Simulation summary

bare a-HfO2 surface, intact adsorbed EtOH, surface coverage 0.84 nm⁻² by r2SCAN on r2SCAN+rVV10 geometries (remark: one small patch, and a learned potential made the glass; at best metastable, as a reacted form is lower) => change in vacuum level on adsorption (after minus before) -0.50 eV
HF-modified β-Si3N4(0001) (6.0 NH2 and 6.0 NH per nm², plus 1.3 added HF per nm²), recoil ejection of HF from the surface, centre-of-mass kick of HF away from the surface along its normal, not covalently bonded, F lying 0.94 Å below the highest atom, 1.50 nm² cell, 0 K by r2SCAN+rVV10 on r2SCAN geometries (remark: not checked against measurements) => neutral HF removal energy at frozen geometry 1.58 eV
Al(C2H5)3 adsorbed on Al-terminated Al3Ta(110) precovered with 5.0 I per nm², 1.4 nm² cell by rev-vdW-DF2 (remark: an adsorbed state may be short-lived) => sum of net atomic Bader charges over the adsorbate -0.05 e, ΔΦ_ads 0.21 eV, maximum harmonic vibrational wavenumber of the adsorbate 2983 cm⁻¹
amorphous InGaZnO_x (In/Ga/Zn molar ratio 1/1/4), O atom (bonded to 2 In and 2 Zn; 3.12 Å from the defect) at an O vacancy holding one H (charge +1; as H on metal; the missing O was bonded to 1 In, 1 Ga and 2 Zn; nearest metals Ga at 1.8 Å, Zn at 2.0 Å, In at 2.5 Å, Zn at 2.6 Å and Ga at 3.2 Å) by HSE06 on r2SCAN geometries (remark: such values missed their lab check; a learned potential made the glass; the sign means little, as η is near 1) => C_Q (e²qQ/h) of ¹⁷O 2.47 MHz
GaN(0001) with F:Ga(top) = 3:4, ligand transfer F* + AlCl(CH3)2 → CH3* + AlFCl(CH3), which hands CH3 to a top Ga atom (originally bonded to 3 N and 3 F), A = 1.40 nm² per surface cell by ωB97M-V//r2SCAN+rVV10 (remark: r2SCAN+rVV10 missed its lab check on barriers; a barrierless path may exist; a bond has opened before the start, over an unknown barrier; other bonds change too; the polar slab has an unscreened field) => activation barrier relative to the adsorbed state 0.13 eV, highest overall barrier between any state and a later state, with the desorption step counted 3.60 eV
the aqueous cleavage of the Si-H bond of Si(OSiH3)2(SiH3)-H (a cluster model of silicon's native oxide) by water (helped by H3PO4), 3 further explicit waters, etchant at 1 mol/L, associative path by ωB97M-V/SMD//B3LYP-D4 (remark: this method missed its lab check) => complexation free energy at 25 °C (reactant complex minus separated reactants) 29.5 kJ/mol, ΔG_TS1 vs. isolated reactants (Si–O bond making plus 2 H transfers, T = 25 °C) 91.7 kJ/mol, ΔG(separated reactants → intermediate adduct) at 25 °C 72.5 kJ/mol, ΔG(separated reactants → TS2) for Si–H bond cleavage with transfer of H at 25 °C 103.0 kJ/mol, product-complex free energy at 25 °C, referenced to the free reactants -52.6 kJ/mol
NiAl(110) (clean surface), surface Al atom (bonded to 6 Ni and 3 Al, and to Cl and W of the adsorbate; 0.1 Å above the adsorbate-free surface's top heavy atom) beside intact adsorbed WCl6, surface coverage 1.08 nm⁻² by r2SCAN ΔSCF on r2SCAN+rVV10 geometries (remark: its lab check passed, but had no case like this; partly dissociated, with a bond stretched by over 18%; may be in another magnetic state; its calibration, in a metal, may not carry over; at best metastable, as a reacted form is lower) => E_B(Al 2p3/2) (E_F = 0, calibrated to one experimental line) 72.82 eV
α-cristobalite SiO2(101) surface with 4.9 single silanol groups/nm², reaction O-SiH2(NHtBu)* + NH3 → O-SiH(NH2)(NHtBu)* + H2 (co-reactant's ligand exchange; following O-H* + SiH2(NHtBu)2 → O-SiH2(NHtBu)* + tBuNH2; the grafted Si is bonded to one O of the surface), lateral cell size 1.63 nm² by transition-state theory on HSE06-D3(BJ)//r2SCAN+rVV10 (remark: r2SCAN+rVV10 missed its lab check on barriers; a higher saddle may lie on the way) => log10(k/s⁻¹) from the adsorbed state at 300 °C -2.3, log10(k/s⁻¹) from the adsorbed state at 400 °C -0.4
reaction Mo(CO)6(g) + 2 SiH3N(CH3)2(g) → MoSi2(s) + 2 CH3NCH2(g) + 6 CO(g) + 4 H2(g) by rev-vdW-DF2 (remark: this method missed its lab check, putting depositions too far uphill) => reaction energy without zero-point or thermal corrections 6.24 eV, free energy of reaction, ΔG_r, at 200 °C and a partial pressure of 1 bar for each gas -0.21 eV, free energy of reaction, ΔG_r, at 300 °C and a partial pressure of 1 bar for each gas -1.38 eV, free energy of reaction, ΔG_r, at 400 °C and a partial pressure of 1 bar for each gas -2.56 eV
the aqueous cleavage of the Ti-N bond of Ti(OH)3-NHTi(OH)3 (a cluster model of the oxidised surface of a nitride of Ti) by HF2⁻ with NH4⁺, 3 further explicit waters, etchant at 1 mol/L, its parts already together, a path on which the metal first binds the new group by r2SCAN-D4/SMD//B3LYP-D4 (remark: this method missed its lab check; no saddle was found, so a constrained structure stands in for it; includes the metal's uptake of water; the metal may hold too few waters; forms with a further bridge, which can be much lower, were left out) => relative Gibbs energy of TS3 (Ti-N scission, 25 °C, separated reactants = 0) -67.9 kJ/mol
zircon-type hafnium silicate, N_O–P_Si center, charge +1, spin 1/2, about Cs symmetry, nucleus: Hf with 7 O at 2.07 to 2.29 Å and 1 N at 2.24 Å, 2.24 Å from the atom with the most spin by DD-PBE0 on HSE06 geometries (remark: the isotropic part lacks core polarization) => isotropic component of the ¹⁷⁷Hf hyperfine tensor -18.8 MHz, axial part (A∥ − A_iso)/2 of the ¹⁷⁷Hf hyperfine tensor -1.16 MHz
surface dissociation step CH2NHC* + * → CHNHC* + H* on Co/Si-terminated CoSi2(110) by rev-vdW-DF2 => d_TS(C-H), breaking bond 1.72 angstrom, transition-state imaginary-mode wavenumber with immobile slab atoms, sign dropped 710 cm⁻¹, net QTAIM charge on the adsorbate in the transition state -1.86 e, ZPE(TS) − ZPE(reactant state) -0.16 eV